Computed values

| Crystal | Symmetry | Case | Functional | Result |
|---|---|---|---|---|
| MgCa₂N₂ | C2/m | +1% biaxial strain in the (001) plane | HSE06 | calculated E_g (direct) 1.155 eV; E_strain 1.693 meV/atom; average in-plane stress (tensile positive) 1.525 GPa |
| LaLuNb2O8 | Cm | +2% biaxial strain in the (001) plane | mBEEF | calculated E_g (direct) 3.456 eV |
| Cs2TeN2 | R-3m | - | DD-RSH-CAM | calculated E_g (direct) 3.329 eV |
| CdMgO₂ | R3̄m | -1% biaxial strain in the (0001) plane | HSE06 | calculated E_g (direct) 3.432 eV; E_strain 2.298 meV/atom; average in-plane stress (tensile positive) -3.043 GPa |